Simulation summary

| formula | case | theory | remark | initial-state Ga 1s binding-energy shift (relative to its element's mean in the defect-free film) [eV] | initial-state Ga 1s binding-energy shift (relative to the same atom without the defect) [eV] |
|---|---|---|---|---|---|
| Ga$_2$O$_3$ in the amorphous phase | Ga atom (neighbours O at 1.84, 1.92 and 1.97 Å; H at 1.52 Å; nearest metal Ga at 2.89 Å; 1.52 Å from the defect) at interstitial H (charge -1; as H on metal; nearest metals Ga at 1.5 Å, Ga at 2.3 Å, Ga at 3.0 Å, Ga at 3.4 Å and Ga at 3.5 Å) | r2SCAN | not checked against measurements; a learned potential made the glass; usually not the lowest form at this charge; includes a lasting rearrangement of the glass; without the cell's charged background, about 0.2 eV higher per unit of positive charge; with the core hole its sign may differ | 0.01 | -0.45 |